First-principles data

| crystal | space group | system | functional | remark | top optical phonon [cm⁻¹] |
|---|---|---|---|---|---|
| trigonal Al<sub>3</sub>CuPt | #156 | -1% biaxial strain in the (0001) plane | PET-OMAD-S (machine-learned potential) | without LO-TO splitting | 358 |
| ordered MoS<sub>0.5</sub>Se<sub>1.5</sub> | - | two-dimensional crystal | Stillinger-Weber (force field) | without LO-TO splitting | 468 |